Simulation summary

When the ordered InP₀.₂₅As₀.₇₅ (100) surface (Pmn2₁, #31) (6.4 Å film) is calculated with PBEsol+D3 (remark: doubtful: it includes the strain energy of another functional's geometry), the surface energy is 0.77 J/m2. When the (10-10) surface of beta-Cr2N (P-31m) (16.3 Å film) is calculated with HSE12s (remark: doubtful: it includes the strain energy of another functional's geometry), the surface energy is 2.50 J/m2. When Ru3Co3Ni2Al4 (P2/m) is calculated with SevenNet-l3i5 (machine-learned potential), the bulk modulus is 201 GPa. We ran HSE06 on a neutral vacant ruthenium site (Va_Ru) in Mo₂RuNiSi₂ (R3m, #160) (24-atom cell) and found that its density of states within about 0.4 eV of the Fermi level is 0.379 states/eV per atom, its spin polarisation near the Fermi level is 62.38 %, its net spin moment of the cell is 3.99 μB and its largest spin moment on one atom is 0.747 μB. When tantalum-site niobium (Nb_Ta) in L10 TaIr (25% Nb) is calculated with OFR2, the density of states within about 0.4 eV of the Fermi level is 0.771 states/eV per atom. When ordered In₀.₄Al₀.₆P₀.₈Sb₀.₂ (R3m, #160) is calculated with TASK, the calculated band gap is 1.47 eV. When zinc-site antimony (Sb_Zn) (12-fold site) in Zr₃Zn₃N (Fd-3m, #227) (1 in 12) is calculated with vdW-DF, the density of states within about 0.4 eV of the Fermi level is 0.630 states/eV per atom. We ran HSE06 on a (110) film of Hf3RuPd2 (about 9 Å thick, with Cu for the outermost Pd) and found that its calculated band gap is 0.00 eV. We ran HSE06 on the (110) surface of SiN2 (Pa-3) (6.3 Å film) and found that its calculated band gap is 1.80 eV. We ran vdW-DF on the (010) surface of KTaO3 (C2/c) (10.6 Å film) (remark: doubtful: it includes the strain energy of another functional's geometry) and found that its surface energy is 0.59 J/m2. We ran HISS on the KLiS (100) surface (P4/nmm, #129) (4.3 Å film) and found that its electron affinity is 0.90 eV. When a neutral Ti vacancy (site 3 of 6) in Ti6PtNiSi8 (Pm) (32-atom cell) is calculated with LDA, the density of states within about 0.4 eV of the Fermi level is 0.627 states/eV per atom.